Calculated properties

r2SCAN with HSE06's shift run on amorphous germanium-tellurium-selenium (32 at.% Ge, 47 at.% Te and 21 at.% Se) (remark: a learned potential made the glass; this method failed a lab check: Tauc gap, between like materials) finished: calculated Tauc gap = 0.602 eV